Simulation summary

compound & case & functional & remark & result \\
\hline
formation of [CrO$_{2}$(C$_{3}$H$_{3}$O$_{4}$)(OH)] and H$_{2}$O from [CrO$_{2}$(OH)$_{2}$] and C$_{3}$H$_{4}$O$_{4}$ in aqueous solution & ligand, in any protonation state: malonate & ωB97M-V/SMD//B3LYP-D4 with no outer waters & not checked against measurements, and ωB97M-V/SMD's mean absolute error on binding constants is 9.3 log units & logarithm of the equilibrium constant (log_10 K) at 25 °C -4.8; ΔG°_rxn(25 °C) 27.3 kJ mol⁻¹ \\
formation of [WO$_{2}$(C$_{2}$HO$_{4}$)$_{2}$(C$_{2}$H$_{2}$O$_{4}$)(H$_{2}$O)] and H$_{2}$O from [WO$_{2}$(C$_{2}$HO$_{4}$)(C$_{2}$H$_{2}$O$_{4}$)(OH)(H$_{2}$O)] and C$_{2}$H$_{2}$O$_{4}$ in aqueous solution & ligand, in any protonation state: oxalate & LC-ωPBE-D3(BJ)/SMD//B3LYP-D4 with no outer waters & not checked against measurements, and ωB97M-V/SMD's mean absolute error on binding constants is 9.3 log units & logarithm of the equilibrium constant (log_10 K) at 25 °C -3.6 \\
the aqueous equilibrium [Ru(OH)4(H2O)2] + HSO4⁻ + H⁺ ⇌ [RuO(SO4)(H2O)4] + H2O & ligand, in any protonation state: sulfate & r2SCAN-D4/SMD//B3LYP-D4 with no outer waters and a literature proton hydration energy & not checked against measurements, and ωB97M-V/SMD's mean absolute error on binding constants is 9.3 log units & logarithm of the equilibrium constant (log_10 K) at 25 °C 6.3 \\
formation of [As(C$_{2}$H$_{4}$NO$_{2}$)$_{2}$(OH)] and H$_{2}$O from [As(C$_{2}$H$_{4}$NO$_{2}$)(OH)$_{2}$] and C$_{2}$H$_{5}$NO$_{2}$ in aqueous solution & ligand, in any protonation state: glycinate & ωB97M-V/SMD//B3LYP-D4 with 12 explicit outer waters plus a DLPNO-CCSD(T) correction found without them & not checked against measurements, and ωB97M-V/SMD's mean absolute error on binding constants is 2.5 log units; a species may have a lower form & logarithm of the equilibrium constant (log_10 K) at 25 °C -6.3 \\
[TiO(H$_{2}$O)$_{5}$]²⁺ + C$_{6}$H$_{6}$O ⇌ [Ti(C$_{6}$H$_{5}$O)(OH)(H$_{2}$O)$_{4}$]²⁺ + H$_{2}$O in water & ligand, in any protonation state: phenolate & r2SCAN-D4/SMD//B3LYP-D4 with 12 explicit outer waters & not checked against measurements, and ωB97M-V/SMD's mean absolute error on binding constants is 2.5 log units & logarithm of the equilibrium constant (log_10 K) at 25 °C 5.0 \\
formation of [Te(H$_{2}$PO$_{4}$)(OH)$_{3}$] and H$_{2}$O from [TeO(OH)$_{2}$(H$_{2}$O)] and H$_{3}$PO$_{4}$ in aqueous solution & ligand, in any protonation state: phosphate & r2SCAN-D4/SMD//B3LYP-D4 with no outer waters & not checked against measurements, and ωB97M-V/SMD's mean absolute error on binding constants is 9.3 log units & logarithm of the equilibrium constant (log_10 K) at 25 °C 4.0 \\
[Hf(C$_{2}$H$_{3}$O$_{2}$)(OH)(H$_{2}$O)$_{4}$]²⁺ + C$_{2}$H$_{4}$O$_{2}$ ⇌ [Hf(C$_{2}$H$_{3}$O$_{2}$)$_{2}$(H$_{2}$O)$_{4}$]²⁺ + H$_{2}$O in water & ligand, in any protonation state: acetate & r2SCAN-D4/SMD//B3LYP-D4 with no outer waters & not checked against measurements, and ωB97M-V/SMD's mean absolute error on binding constants is 9.3 log units & logarithm of the equilibrium constant (log_10 K) at 25 °C 1.9 \\
formation of [Pt(C$_{6}$H$_{5}$N$_{3}$)(OH)$_{4}$(H$_{2}$O)] and H$_{2}$O from [Pt(OH)$_{4}$(H$_{2}$O)$_{2}$] and C$_{6}$H$_{5}$N$_{3}$ in aqueous solution & ligand, in any protonation state: benzotriazole & LC-ωPBE-D3(BJ)/SMD//B3LYP-D4 with no outer waters & not checked against measurements, and ωB97M-V/SMD's mean absolute error on binding constants is 9.3 log units & logarithm of the equilibrium constant (log_10 K) at 25 °C 8.0 \\
equilibrium [WO$_{3}$(H$_{3}$SiO$_{4}$)]⁻ + H$_{4}$SiO$_{4}$ ⇌ [WO$_{2}$(H$_{3}$SiO$_{4}$)$_{2}$(OH)]⁻ in aqueous solution & ligand, in any protonation state: silicate & PBE0-D3(BJ)/SMD//B3LYP-D4 with no outer waters & not checked against measurements, and ωB97M-V/SMD's mean absolute error on binding constants is 9.3 log units & logarithm of the equilibrium constant (log_10 K) at 25 °C -0.8 \\
the aqueous equilibrium [CrO2(OH)2] + H3PO4 ⇌ [CrO3(H3PO4)] + H2O & ligand, in any protonation state: phosphate & ωB97M-V/C-PCM//B3LYP-D4 with no outer waters & not checked against measurements, and ωB97M-V/SMD's mean absolute error on binding constants is 9.3 log units & logarithm of the equilibrium constant (log_10 K) at 25 °C -1.8 \\
aqueous-phase complexation reaction Sn(C$_{2}$H$_{4}$NO$_{2}$)(OH)$_{3}$(H$_{2}$O) + C$_{2}$H$_{5}$NO$_{2}$ ⇌ Sn(C$_{2}$H$_{4}$NO$_{2}$)$_{2}$(OH)$_{2}$ + 2 H$_{2}$O & ligand, in any protonation state: glycinate & PBE0-D3(BJ)/SMD//B3LYP-D4 with no outer waters & not checked against measurements, and ωB97M-V/SMD's mean absolute error on binding constants is 9.3 log units & logarithm of the equilibrium constant (log_10 K) at 25 °C 7.3 \\
ligand exchange [WO$_{3}$(C$_{6}$H$_{4}$O$_{2}$)(H$_{2}$O)]²⁻ + C$_{6}$H$_{6}$O$_{2}$ → [WO$_{2}$(C$_{6}$H$_{4}$O$_{2}$)$_{2}$]²⁻ + 2 H$_{2}$O in water & ligand, in any protonation state: catecholate & ωB97M-V/SMD//B3LYP-D4 with no outer waters & not checked against measurements, and ωB97M-V/SMD's mean absolute error on binding constants is 9.3 log units & logarithm of the equilibrium constant (log_10 K) at 25 °C 7.8; ΔG°_rxn(25 °C) -44.3 kJ mol⁻¹ \\